Calculated properties

Compound, System, Method, Remark, Principal ²⁹Si hyperfine value (smallest in size) [MHz], Principal ²⁹Si hyperfine value (middle in size) [MHz], Principal ²⁹Si hyperfine value (largest in size) [MHz]
c-elemental silicon, "vacancy–carbon complex (VSi–CSi), charge +1, spin 1/2, about C3v symmetry, nucleus: Si with 4 Si at 2.35 to 2.36 Å, 4.06 Å from the atom with the most spin, mean of 3 alike", HSE06, sensitive to the k-mesh; the isotropic part lacks core polarization, 3.58, 4.69, 5.13